Simulation summary

Calculations on Al2ScN3 (P3m1) with GGA-PBEsol yield a lowest zone-center optical phonon frequency (negative if imaginary) of 79.04 cm-1, an average high-frequency dielectric constant of 5.533, an orientationally averaged refractive index in the long-wavelength limit of 2.352 and an extraordinary minus ordinary refractive index of -0.012.
With optB88-vdW, we obtain for WReS4 (P-6m2) (at 4.5 GPa) a net magnetization of 0.00 μB/atom.
With PET-MAD-S 1.6 (machine-learned potential), we obtain for Y2CdP2Br2 (R3m) (+1.5% biaxial strain in the (0001) plane) a volume per atom of 29.9 Å^3/atom.
With SevenNet-0 (machine-learned potential), we obtain for ordered CdS0.5Se0.5 (P-6m2) (+1.2% biaxial strain in the (0001) plane) (remark: without LO-TO splitting) a highest-frequency Γ mode without LO–TO splitting of 209 cm-1.